Formula, Case, Method, Remark, Result
"β-Si3N4(0001) surface with OH and NH densities of 6.0 and 6.0 nm⁻², respectively", "reaction Ru(dmbd)(CO)3 → Ru(dmbd)(CO)2* + CO (Ru(dmbd)(CO)3 = tricarbonyl(2,3-dimethylbutadiene)ruthenium), simulation cell cross-section 1.50 nm²", r2SCAN+rVV10, the slab has a lower form, dTS(Ru–O) of the bond formed in the reaction 2.63 Å; dTS(Ru–C) of the bond cleaved in the reaction 2.64 Å; lower limit on the imaginary-mode wavenumber at the TS 75 cm-1; zero-point correction to the TS energy referenced to the separated reactants -0.03 eV
hydroxylated monoclinic ZrO2 (-111) surface with a bridging OH density of 4.5 nm⁻², "reaction Ru(dmbd)(CO)3 → Ru(dmbd)(CO)2* + CO (Ru(dmbd)(CO)3 = tricarbonyl(2,3-dimethylbutadiene)ruthenium), simulation cell cross-section 1.33 nm²", r2SCAN+rVV10, -, dTS(Ru–O) of the bond formed in the reaction 2.66 Å; dTS(Ru–C) of the bond cleaved in the reaction 2.54 Å; lower limit on the imaginary-mode wavenumber at the TS 115 cm-1; zero-point correction to the TS energy referenced to the separated reactants -0.01 eV
bare Pt(111), "reaction RuO4 → RuO3* + O* (dissociative adsorption), 1.07 nm² cell", r2SCAN+rVV10, -, "TS bond length of the Ru–O bond that is cleaved 2.06 Å; lower bound on ν‡ (imaginary mode, absolute value) 109 cm-1"
amorphous WO3 with 4.1 OH per nm² (a model of tungsten's native oxide), "reaction Ru(dmbd)(CO)3 → Ru(dmbd)(CO)2* + CO (Ru(dmbd)(CO)3 = tricarbonyl(2,3-dimethylbutadiene)ruthenium), 1.46 nm² cell", r2SCAN+rVV10, one patch of a glass that a learned potential made, dTS(Ru–O) of the bond formed in the reaction 2.45 Å; dTS(Ru–C) of the bond cleaved in the reaction 2.63 Å; lower limit on the imaginary-mode wavenumber at the TS 86 cm-1
"TiN(111), with a full layer of O in the places of the next N, and H on one O in three", "reaction Ru(chd)(CO)3 → Ru(chd)(CO)2* + CO (Ru(chd)(CO)3 = tricarbonyl(1,3-cyclohexadiene)ruthenium), 0.93 nm² cell", r2SCAN+rVV10, -, dTS(Ru–O) of the bond formed in the reaction 4.00 Å; dTS(Ru–C) of the bond cleaved in the reaction 3.29 Å; lower limit on the imaginary-mode wavenumber at the TS 83 cm-1; zero-point correction to the TS energy referenced to the separated reactants -0.05 eV
Ru(0001) + 8.9 O nm⁻² (terrace), "etch step *RuO + *O → RuO2(g) (the Ru is an adatom, and takes O from the terrace), 1.01 nm^2 surface supercell", r2SCAN+rVV10, -, "r(Ru-O) at the TS, bond formed 2.53 Å; length of the shortest of 3 scissile Ru-O bonds in the transition-state geometry 1.97 Å; Ru–O separation at the saddle point (longest of 3 bonds broken in the reaction) 2.34 Å; lower bound on the imaginary-mode wavenumber of the transition state 295 cm-1"
amorphous InGaZnO4 with 6.9 OH per nm², "reaction Ru(tmm)(CO)3 → Ru(tmm)(CO)2* + CO (Ru(tmm)(CO)3 = tricarbonyl(trimethylenemethane)ruthenium), 1.16 nm² cell", r2SCAN+rVV10, one patch of a glass that a learned potential made; the slab has a lower form, dTS(Ru–O) of the bond formed in the reaction 2.67 Å; dTS(Ru–C) of the bond cleaved in the reaction 2.73 Å; lower limit on the imaginary-mode wavenumber at the TS 165 cm-1